Computed values

r2SCAN+rVV10 gives the reaction O-Mg(C5H5)* + H2O → O-Mg(OH)* + CpH (co-reactant's ligand exchange; following O-H* + MgCp2 → O-Mg(C5H5)* + CpH; the grafted Mg is bonded to two O and one OH of the surface) on hydroxylated m-HfO2(-111) with 2.3 terminal and 2.3 bridging OH per nm² (A_cell = 1.31 nm²) a length of the new magnesium–oxygen bond in the reaction product of 2.00 Å and a length of the new hydrogen–oxygen bond in the reaction product of 0.96 Å.